{"formula": "LiNbO3", "sg": "R3c", "case": "LiNbO3-type structure, in biaxial tension in (11-20), equal strains in the plane, free along its normal", "xc": "r²SCAN", "remark": "past the first instability in r2SCAN", "length of the most stretched Li–O bond at 16% biaxial strain [Å]": 3.449}
{"formula": "LiTaO3", "sg": "R3c", "case": "LiNbO3-type structure, in biaxial tension in (11-20), equal strains in the plane, free along its normal", "xc": "r²SCAN", "length of the most stretched Li–O bond at 0% biaxial strain [Å]": 2.034, "length of the most stretched Li–O bond at 0.8% biaxial strain [Å]": 2.058, "length of the most stretched Li–O bond at 2% biaxial strain [Å]": 2.098, "length of the most stretched Li–O bond at 4% biaxial strain [Å]": 2.171, "length of the most stretched Li–O bond at 6% biaxial strain [Å]": 2.343}